Computed values

Within r2SCAN on HSE06 geometries, interstitial N next to interstitial N in wurtzite GaN in P63mc (charge +1, spin 1/2, about C1 symmetry, nucleus: Ga with 4 N at 1.91 to 1.96 Å, 2.45 Å from the atom with the most spin) (remark: the isotropic part lacks core polarization; in a test radical the isotropic part was over 25% off the all-electron value) is found to have an isotropic hyperfine parameter a(⁶⁹Ga) of 44.0 MHz and an anisotropic part (A∥ − a_iso)/2 of the ⁶⁹Ga hyperfine interaction of 3.10 MHz.